{"compound": "NiGaF6", "space_group": "R-3, #148", "system": "in the ferromagnetic phase", "method": "DFT (PBEsol)", "electronic DOS in a window of about ±0.4 eV centered on the Fermi energy [states/eV per atom]": 0.362, "spin polarization near EF [%]": 79.18, "maximum spin magnetic moment on a single atom [μ_B]": 0.805}
{"compound": "HfSnS2Te2", "space_group": "P-3m1, #164", "system": "biaxial ε∥ = -1%, (0001) plane", "method": "r2SCAN+rVV10", "electronic DOS in a window of about ±0.2 eV centered on the Fermi energy [states/eV per atom]": 0.182}